orthorhombic Ga2 H2 Hg7 Te9 (space group Amm2) was studied in r2SCAN+D4, where its volume per atom equals 31.9 A^3/atom.